compound, symmetry, system, functional, remark, formation energy [eV]
MgWPt2, P4/mmm, "neutral Pt vacancy, 32-atom cell, from the pure elements", DFT-HSE06, doubtful: it includes the strain energy of another functional's geometry, 3.11
MnFeAl2, Fm-3m, "neutral aluminum-site vacancy, relative to the pure elements, supercell of 32 atoms", r2SCAN+rVV10, -, 0.96
Sc3CAs, Cmcm, "neutral arsenic-site vacancy, relative to the pure elements, supercell of 30 atoms", DFT-HSE06, doubtful: it includes the strain energy of another functional's geometry, 4.03
LaRh2Zn3, P6/mmm, "neutral rhodium-site vacancy, relative to the pure elements, supercell of 36 atoms", DFT-PBEsol, -, 1.42